substitutional Zn at the Σ5(310)[001] symmetric tilt grain boundary in fcc Cu, boundary area 0.20 nm² per zinc atom, laterally clamped tension normal to the boundary at 0 K, bicrystal with 40 sites, least width 3.6 Å, boundary spacing 12 Å, clean bicrystal length as gauge length, tension counted positive; r2SCAN (remark: not fully relaxed); σ_n at ε = 15.75% 11.2 GPa; σ_n at ε = 16.5% 10.1 GPa; σ_n at ε = 18% 11.7 GPa